{"formula": "SrMg2Zn6", "sg": "Immm", "xc": "GGA-PBEsol", "density of states within about 0.2 eV of the Fermi energy [states/eV per atom]": 0.391}